Computed values

interstitial O near the interface of amorphous HfO2 on monolayer MoS2, 3.7 Å into the amorphous HfO2 from interface 2, bonded to 1 Hf + 1 O at charge +1, bonded to 3 Hf at charge -2 by HISS (remark: one site in one model; one charge is only metastable; the glass itself may hold the carrier; the defect moves or rebonds away from this site; its depth differs with its charge; the same calculation in HSE06 missed its lab check) → transition level above valence band of monolayer MoS2 (+1/0) -0.19 eV